ordered Zr0.5Ti0.5O2 in C2/m, +2.4% uniaxial strain parallel to [010] by DFT-PBEsol (remark: doubtful) => electron effective mass m* 2.44 m_0
SrMgSeTe in R3m by DFT-PBEsol (remark: doubtful) => electron effective mass m* 0.17 m_0
ordered PbZr0.5Ti0.5O3 in Pmm2, (001) biaxial strain, ε = -0.5% by SCAN (remark: doubtful) => electron effective mass m* 1.22 m_0
beta-Mg2P2O7 in C2/m, (001) biaxial strain, ε = +0.8% by PBE+D3(BJ) => electron effective mass m* 0.45 m_0
Sc2GaAlSe6 in R3 by DFT-PBEsol => electron effective mass m* 0.52 m_0
GeSi2O6 in C2 by DFT-PBE => electron effective mass m* 0.54 m_0
TiO2 in Pnma by DFT-PBEsol => electron effective mass m* 2.17 m_0 [experiment: TiO2 (anatase, I41/amd): electron mass = 1 m_e (smallest effective mass, slightly oxygen-deficient)]
YScTa2O8 in P2, (001) biaxial strain, ε = +1.5% by DFT (LDA) => electron effective mass m* 1.80 m_0